* missing O atom with N added, near the boundary of amorphous HfO2 on amorphous InGa3Zn2O8, distance from interface 1 into the amorphous InGa3Zn2O8: 1.4 Å: TASK (remark: one site in one model; the passivant doesn't stay bonded at the defect; includes a wider rearrangement of the stack; its depth differs with its charge; the same calculation in HSE06 missed its lab check) transition level above valence band of amorphous InGa3Zn2O8 (+5/+4) 1.40 eV